* Si3N2O3 [Cmc21]: DFT (PBEsol) formation energy -1.87 eV per atom
* AuCuSn2 [Imm2]: rev-vdW-DF2 (remark: doubtful: it includes the strain energy of another functional's geometry) formation energy 0.01 eV per atom
* Sn3As4 [P63/m]: DFT-LDA formation energy 0.21 eV per atom
* ordered Ga0.8Al0.2Sb [I-4]: PW91 (remark: doubtful: it includes the strain energy of another functional's geometry) formation energy -0.18 eV per atom
* anatase (titania): DFT (PBEsol) formation energy -3.12 eV per atom [experimental value: formation enthalpy = -939.7 kJ/mol (anatase, 298 K)]
* Cu2ZnSiO4 [P-3m1]: optB88-vdW (remark: doubtful: it includes the strain energy of another functional's geometry) formation energy -1.19 eV per atom
* ordered MnS0.5Se0.5 [C222]: DFT (PBEsol) (remark: doubtful: it includes the strain energy of another functional's geometry) formation energy -0.38 eV per atom
* Sc2GaAlSe6 [Cm]: DFT-LDA formation energy -1.14 eV per atom
* MgLi5P [P4/mmm]: DFT (PBE) (remark: doubtful: it includes the strain energy of another functional's geometry) formation energy -0.31 eV per atom
* ordered Ta0.5Nb1.5AsN [Pmm2]: PET-OMat-S (machine-learned potential) formation energy -0.58 eV per atom
* Y3ScO6 [P3m1]: DFT (PBE) (remark: doubtful: it includes the strain energy of another functional's geometry) formation energy -3.46 eV per atom
* ordered Ta0.5Nb0.5N [P-62m]: SevenNet-0 (machine-learned potential) formation energy -1.01 eV per atom
* MgHfO3 [I4/mcm]: DFT (PBEsol) formation energy -2.95 eV per atom
* PdPtTe2 [P-3m1]: MACE-MPA-0 (machine-learned potential) formation energy -0.32 eV per atom
* Rh2P [Fm-3m]: DFT-LDA formation energy -0.78 eV per atom
* InB3N4 [Pmm2]: DFT-LDA (remark: doubtful: it includes the strain energy of another functional's geometry) formation energy -0.50 eV per atom